DFT results

amorphous InGaZnO4 (cooled at 270 K/ps), O atom (bonded to 1 In and 2 Ga; 3.83 Å from the defect) at an O vacancy holding one H (charge -1; as H on metal; the missing O was bonded to 2 In and 1 Ga; nearest metals In at 1.8 Å, Ga at 2.1 Å, In at 2.4 Å, In at 3.5 Å and Ga at 3.5 Å) by HSE06 on r²SCAN geometries (remark: such values missed their lab check; a learned potential made the glass; it may ionize in a larger cell; metals trap two of the electrons, and in HSE06 such forms are almost never as stable as charge +1) → quadrupole coupling C_Q of ¹⁷O 4.54 MHz
nitrogen substituting for oxygen in amorphous In2O3, O site, originally CN = 3 with r(O–In) = 2.07, 2.08, 2.14 Å by HISS (remark: a learned potential made the glass; not checked against measurements, and a related check on crystals missed; a single hole may be bound too weakly; one site in one model) → effective correlation energy U 0.87 eV